Calculated properties

[PBE0-D3(BJ)] gas-phase reaction ScCp2(NEt2) → ScCp2 + NEt2: interatomic distance from scandium to the nitrogen atom of the leaving ligand in the reactant = 2.048 Å, summed Wiberg-Mayer bond order to the departing ligand = 0.91, relaxed force constant (1/compliance constant) of the scissile bond = 218 N/m, sum of Bader atomic charges over the leaving ligand in the reactant = -0.63 e, electronic dissociation energy to unrelaxed fragments = 353 kJ/mol
[PBE0-D3(BJ)] the gas-phase reaction Sc(NH2)3 → Sc(NH2)2 + NH2: interatomic distance from scandium to the nitrogen atom of the leaving ligand in the reactant = 1.994 Å, summed Wiberg-Mayer bond order to the departing ligand = 0.95, relaxed force constant (1/compliance constant) of the scissile bond = 265 N/m, sum of Bader atomic charges over the leaving ligand in the reactant = -0.68 e, electronic dissociation energy to unrelaxed fragments = 427 kJ/mol
[PBE0-D3(BJ)] the gas-phase reaction ScCl2(NEt2) → ScCl2 + NEt2: interatomic distance from scandium to the nitrogen atom of the leaving ligand in the reactant = 1.947 Å, summed Wiberg-Mayer bond order to the departing ligand = 0.94, relaxed force constant (1/compliance constant) of the scissile bond = 287 N/m, sum of Bader atomic charges over the leaving ligand in the reactant = -0.52 e, electronic dissociation energy to unrelaxed fragments = 382 kJ/mol
[PBE0-D3(BJ)] gas-phase reaction ScCl3(NMe3) → ScCl3 + NMe3: interatomic distance from scandium to the nitrogen atom of the leaving ligand in the reactant = 2.241 Å, summed Wiberg-Mayer bond order to the departing ligand = 0.39, relaxed force constant (1/compliance constant) of the scissile bond = 118 N/m, sum of Bader atomic charges over the leaving ligand in the reactant = 0.11 e, electronic dissociation energy to unrelaxed fragments = 195 kJ/mol
[PBE0-D3(BJ)] gas-phase reaction ScCl2(NHMe) → ScCl2 + NHMe: interatomic distance from scandium to the nitrogen atom of the leaving ligand in the reactant = 1.935 Å, summed Wiberg-Mayer bond order to the departing ligand = 1.10, relaxed force constant (1/compliance constant) of the scissile bond = 314 N/m, sum of Bader atomic charges over the leaving ligand in the reactant = -0.55 e, electronic dissociation energy to unrelaxed fragments = 399 kJ/mol